Compound; Space group; System; Functional; Remark; Result
bare TiN(100); -; "reaction Ru(dmbd)(CO)3 → Ru(dmbd)(CO)2* + CO* (Ru(dmbd)(CO)3 = tricarbonyl(2,3-dimethylbutadiene)ruthenium) at a full inhibitor layer of butylphosphonic acid (bound by BuPO3H2 → PC4H10O3* + ½ H2; 5.6 per nm²), less one molecule per cell,, 1.78 nm² cell"; r²SCAN+rVV10; "not checked against measurements; from a constrained structure, not a true saddle; its electronic state is in doubt"; activation barrier (from the adsorbed state) 4.53 eV
hydroxylated (0001)-oriented wurtzite ZnO surface with 5.6 × 10¹⁴ bridging OH/cm²; -; band of the Si-O stretch of O bonded to Si and two Zn (one mode per cell) at the reacting site after the step O-H* + SiMe3(NMe2) → O-SiMe3* + HNMe2, cell area 1.1 nm²; r²SCAN+rVV10; "such values missed their lab check in r2SCAN+rVV10; the slab has an unscreened polarization field; the product may have lower forms"; "harmonic wavenumber 942 cm-1; harmonic wavenumber with D in place of H 923 cm-1"
gaseous SiF2Cl; -; name: chlorodifluorosilyl radical; ωB97M-V//ωB97X-D3(BJ); -; "Si 3s share of the extra electron's orbital in the relaxed anion 39 %; Si 3p share of the extra electron's orbital in the relaxed anion 28 %; Cl 3p share of the extra electron's orbital in the relaxed anion 17 %; F 2p share of the extra electron's orbital in the relaxed anion 12 %; share of the extra electron's orbital in the relaxed anion that lies outside the free atoms' occupied shells 4 %; root-mean-square radius of the extra electron's orbital in the relaxed anion 1.8 Å"
otherwise H-covered Si(001)-2×1; -; band of the rock of GeH3 bonded to Ge (4 modes per cell) at the reacting site after the step Ge2H6(g) → GeH3* + GeH3* (at the two atoms of one dimer (bare Ge and bare Ge)), 2.4 nm² cell; PBEsol; the product may have lower forms; harmonic wavenumber (intensity-weighted mean) 437 cm-1
distorted cubic TaN(100) without adsorbates; -; "As atom (in AsH2; bonded to 2 H, and to 2 Ta of the surface) of reacted AsH3 (split into AsH2 (on Ta) and H (on Ta)), surface coverage 0.65 nm⁻²"; r²SCAN on r²SCAN+rVV10 geometries; "the thin slab distorts; the surface is metastable, as it has a lower form; other products may be lower"; "Bader charge of As (ground state) 0.03 e; Bader charge of As (with the core hole, counting its charge) -0.04 e; adsorbate's gain of Bader electrons with the core hole (which overstates the charge transfer) 0.64"
rutile TiO2 with 2 Sc for Ti and 1 O vacancy in 8 formula units; -; lowest arrangement found, (101) film clamped to the lattice of IrO2, space group P1, the ideal rutile cell's axes; PBEsol on r²SCAN+rVV10 geometries; not checked against measurements; "mean Born effective charge of O along a -2.81 e; mean Born effective charge of O along b -2.69 e; mean Born effective charge of O along c -3.13 e"
tetragonal intermetallic MgAl₂; I4₁/amd, tetragonal; -; r2SCAN; not checked against measurements; "ballistic conductance per area (across the (001) plane) 0.913 ×10¹⁵ S/m²; ballistic conductance per area (across the (100) plane) 1.00 ×10¹⁵ S/m²; ballistic conductance per area (across the (110) plane) 1.04 ×10¹⁵ S/m²; ballistic conductance per area (across the (101) plane) 0.997 ×10¹⁵ S/m²; ballistic conductance per area (across the (111) plane) 1.03 ×10¹⁵ S/m²; ballistic conductance per area (mean over all planes) 0.986 ×10¹⁵ S/m²"
amorphous AlOF; -; reaction Al* + 3 F* + CO(g) → Al vacancy + AlF3(CO)(g) at a top Al atom (originally bonded to 4 F and 2 O), surface: rebuilt, cell area: 1.39 nm²; rev-vdW-DF2//r²SCAN+rVV10; "not checked against measurements; one site of one small amorphous model"; overall reaction energy per atom removed 4.03 eV
the reaction CH3Cl* → CH3* + Cl* on Al/Rh-terminated RhAl(110); -; -; rev-vdW-DF2; -; "C-Cl distance in the transition state (breaking bond) 2.48 Å; magnitude of the transition state's imaginary frequency (rigid slab) 226 cm-1; net Bader charge on the adsorbate in the transition state -0.47 e; zero-point correction to the forward barrier -0.12 eV"
amorphous Ga₂O₃; -; "O atom (neighbours Ga at 1.85 Å (which has 4 O), Ga at 1.89 Å (3 O), Ga at 2.02 Å (5 O); 3.1 Å from the defect) at an O vacancy (charge +1; the missing O was bonded to 3 Ga; nearest metals Ga at 1.9 Å, Ga at 2.0 Å, Ga at 2.2 Å, Ga at 3.1 Å and Ga at 3.3 Å)"; r2SCAN; "not checked against measurements; a learned potential made the glass; this form is never the stable one in HSE06"; "isotropic ¹⁷O hyperfine coupling -58.8 MHz; principal ¹⁷O hyperfine value (smallest in size) -49.4 MHz; principal ¹⁷O hyperfine value (middle in size) -49.6 MHz; principal ¹⁷O hyperfine value (largest in size) -77.4 MHz"
InGaZnO₄ (amorphous, quench rate = 270 K/ps); -; "In atom (bonded to 5 O; 2.86 Å from the defect) at an O vacancy holding two H (charge 0; as two H on metals; the missing O was bonded to 2 In and 1 Ga; nearest metals Ga at 1.8 Å, In at 2.3 Å, Zn at 2.8 Å, In at 2.9 Å and Zn at 3.5 Å)"; r2SCAN; "not checked against measurements; a learned potential made the glass; includes a lasting rearrangement of the glass; with the core hole its sign may differ"; "initial-state In 1s binding-energy shift (relative to its element's mean in the defect-free film) 0.41 eV; initial-state In 1s binding-energy shift (relative to the same atom without the defect) -0.17 eV"
unsupported 6-cation-layer (100) slab cleaved from ferroelectric o-HfO₂ (Pca21); -; c as polar axis, peroxo groups on both surfaces from 2 additional O per 25 Å² on each; r²SCAN+rVV10; not checked against measurements; "polar displacement in the film's middle as a share of the bulk's (along the bulk's direction) 90 %; polar displacement of the cations relative to the anions in the film's middle (in-plane magnitude) 0.259 Å; polar displacement of the cations relative to the anions in the film's middle (out-of-plane magnitude) 0.000 Å"
EtCp adsorbed on Al/Ir-terminated IrAl(110); -; -; rev-vdW-DF2; -; "shortest bond from adsorbate C to surface Ir 2.21 Å; longest C-C bond length within the adsorbate 1.52 Å"
the first intermediate in the aqueous cleavage of the Ge-Ge bond of Ge(GeH3)2F-GeH3 (a cluster model of germanium) by F⁻; -; "3 further explicit waters, etchant at 1 mol/L, associative path; at this point: adduct"; ωB97M-V/SMD//B3LYP-D4; -; "Ge-Ge Wiberg bond order (bond to the leaving group) 0.96; intrinsic atomic orbital charge on the central Ge 0.51 e; intrinsic atomic orbital charge on the leaving Ge 0.28 e"
addition MoO₂Cl₂(g) + Si₂H₆(g) → MoO(SiH₃O)(SiH₃)Cl₂(g); -; -; ωB97M-V//ωB97X-D3(BJ); -; "Eckart tunneling factor at the highest transition state (100 °C) 1; Eckart tunneling factor at the highest transition state (200 °C) 1; Eckart tunneling factor at the highest transition state (300 °C) 1; Eckart tunneling factor at the highest transition state (400 °C) 1"
4H-silicon carbide; -; interstitial C adjacent to H in an interstitial position, 4H, q = -1, C site (4 × Si at 1.88–1.90 Å); r2SCAN; such values missed their lab check; "initial-state C 1s binding-energy shift from the perfect crystal (one atom 3.2 Å from the defect's centre, the lower in value of 2 sorts there) -0.41 eV; initial-state C 1s binding-energy shift from the perfect crystal (one atom 3.2 Å from the defect's centre, the higher in value of 2 sorts there) -0.25 eV; initial-state C 1s binding-energy shift from the perfect crystal (one atom 3.5 Å from the defect's centre) -0.73 eV"
gaseous IrCl2(NH2)⁻; -; doublet, anion of: amidodichloroiridium; ωB97X-D3(BJ); -; "zero-point energy 0.754 eV; lowest harmonic wavenumber 109 cm-1; highest harmonic wavenumber 3650 cm-1"
a-Ga-Zn-O (cation ratio Ga:Zn = 1:2); -; "O atom (neighbours Zn at 1.91 Å (which has 3 O), Zn at 1.93 Å (4 O), Zn at 1.98 Å (4 O), Zn at 2.02 Å (4 O); 3.24 Å from the defect) at an O vacancy (charge +1; the missing O was bonded to 4 Zn; nearest metals Zn at 1.8 Å, Zn at 2.0 Å, Zn at 2.1 Å, Ga at 2.9 Å and Zn at 3.0 Å)"; HSE06 on r²SCAN geometries; "a learned potential made the glass; this form is never the stable one in HSE06"; "net s spin on the atom (in its PAW sphere) 0.003 electrons; net p spin on the atom (in its PAW sphere) 0.035 electrons"
clean (100)-oriented TiC surface; -; MoCl5 adsorbed, 1.21 nm² supercell; r²SCAN+rVV10; -; "change in the cell's dipole moment on adsorption (positive if its positive end points outward) -0.99 e Å; change in work function on adsorption 1.52 eV; zero-point correction to the adsorption energy 0.04 eV; harmonic entropy of adsorption (250 °C, 1 bar) -220 J/(mol K)"
orthorhombic intermetallic Hf₂Ga₃; Fdd2, orthorhombic; r²SCAN meta-GGA geometry, axes labelled b, a, c from longest to shortest; LAK; -; "product ρλ of resistivity and mean free path (constant mean free path, along a) 21.9 ×10⁻¹⁶ Ω m²; product ρλ of resistivity and mean free path (constant mean free path, along b) 24.4 ×10⁻¹⁶ Ω m²; product ρλ of resistivity and mean free path (constant mean free path, along c) 13.3 ×10⁻¹⁶ Ω m²; product ρλ of resistivity and mean free path (constant mean free path, from the conductivity's mean over directions) 18.5 ×10⁻¹⁶ Ω m²"
addition MoO₂Cl₂(g) + HCHO(g) → Mo(HCOO)(OH)Cl₂(g); -; -; CCSD(T)//ωB97X-D3(BJ); "not checked against measurements; its basis overbinds saddles with such heavy atoms, so the barrier is probably too low"; transition-state enthalpy at 298 K (relative to the separated reactants, singlet path, step 1 of 2) 72.9 kJ/mol
wurtzite aluminum nitride; -; Al vacancy adjacent to H in an interstitial position, charge -1, spin 1/2, about Cs symmetry, nucleus: H with 1 N at 1.03 Å, part of the defect, 2.65 Å from the atom with the most spin; r²SCAN on HSE06 geometries; -; "isotropic ¹H hyperfine coupling a 0.84 MHz; axial ¹H hyperfine coupling b (A∥ = a + 2b) 3.28 MHz; net spin on the atom (in its Voronoi cell) 0.004 electrons"
hcp Ru(0001) / C49 HfSi2(001) junction; -; from bottom to top, interface supercell of 17:4 surface cells, strain no more than 1.8%, close-packed rows 11° off those of the crystal before; r2SCAN; an idealized interface; "net Bader charge per area of the lower Ru -4.1 e/nm²; net Bader charge per area of the upper HfSi2 4.1 e/nm²"
one Kr atom on free-standing monolayer h-BN with a triangular nine-atom hole (six B and three N) whose 9 rim atoms each carry one H; -; -; rev-vdW-DF2 on r²SCAN+rVV10 geometries; r2SCAN+rVV10 missed its lab check on the few such cases measured; adsorption energy (in its physisorption well, negative if bound) -0.150 eV
CH₂CHC on Ru(10-11); -; -; RPBE//rev-vdW-DF2; the same calculation in rev-vdW-DF2 missed its lab check; formation energy (against CH4(g) and H2(g)) 3.07 eV
an isolated pair of neutral He and Ta atoms; -; lowest electronic state found, relative to the separate atoms; scalar-relativistic MP2; "not checked against measurements; lacks spin-orbit coupling, which matters here"; "interaction energy (0.6 Å apart) 139.0 eV; interaction energy (0.7 Å apart) 82.67 eV; interaction energy (0.8 Å apart) 51.31 eV; interaction energy (0.9 Å apart) 32.63 eV; interaction energy (1 Å apart) 20.81 eV; interaction energy (1.1 Å apart) 13.22 eV"
CoCp2 adsorbed on amorphous SiO2 with 4.1 OH per nm²; -; coverage 0.69 per nm², intact; r²SCAN+rVV10; "this method missed its lab check; one small patch, and a learned potential made the glass; the surface is metastable, as it has a lower form"; adsorption energy (negative if bound) -0.88 eV
substrate-free film of 10 cation layers cut parallel to (11-20) from a wurtzite-type GaN crystal (P63mc); -; clean surface; r²SCAN+rVV10; not checked against measurements; "surface stress along the cell's 5.19 Å edge (positive if tensile) -0.83 N/m; surface stress perpendicular to the cell's 5.19 Å edge (positive if tensile) -0.75 N/m; magnitude of the shear surface stress along the cell's 5.19 Å edge 0.00 N/m"
gas-phase ion-pair dissociation e⁻ + SiHClBrI → SiHClI⁺ + Br⁻ + e⁻; -; -; ωB97M-V//ωB97X-D3(BJ); not checked against measurements; thermochemical threshold energy at 0 K 8.11 eV
SiHOCH3 adsorbed on Si-terminated ZrSi2(021) (axes c < a < b); -; -; rev-vdW-DF2; -; "shortest bond from adsorbate O to surface Zr 2.44 Å; shortest bond from adsorbate Si to surface Si 2.35 Å; shortest bond from adsorbate Si to surface Zr 2.98 Å; C-H bond length within the adsorbate 1.10 Å; C-O bond length within the adsorbate 1.44 Å; O-Si bond length within the adsorbate 1.74 Å"
corundum (aluminum oxide); -; substitutional C impurity at the Al site, neutral, off-center C, 1 unpaired electron, defect concentration 1×10²⁰ cm⁻³, directionally averaged; r²SCAN + T-matrix and Boltzmann transport; "this method missed its lab check; leaves out scattering by the defect's spin or reorientation"; "lattice thermal conductivity at 200 K 59.1 W/(m K); lattice thermal conductivity at 400 K 23.8 W/(m K); lattice thermal conductivity at 600 K 15.8 W/(m K)"
gas-phase ion-pair formation e⁻ + SnMe(NMe2)3 → Sn(NMe2)3⁺ + CH3⁻ + e⁻; -; -; B2GP-PLYP-D3(BJ)//ωB97X-D3(BJ); not checked against measurements; thermochemical threshold energy at 0 K 8.87 eV